DFT results

| Crystal | Space group | Case | Functional | Result |
|---|---|---|---|---|
| Lu3Sc2Ga3O12 garnet | - | - | r2SCAN meta-GGA | bulk elastic modulus 170 GPa |
| Mo2FeAl3 | R-3m, #166 | - | r2SCAN meta-GGA | mean E_vac for a set of vacancies 1.81 eV |
| Li2Ti7N8 | P-3m1, #164 | - | r2SCAN meta-GGA | magnetic moment per atom 0.0 μB/atom |
| Mg4InGa7Te16 | P1, #1 | (-111) facet | r2SCAN meta-GGA | surface energy per unit area 0.4 J/m2 |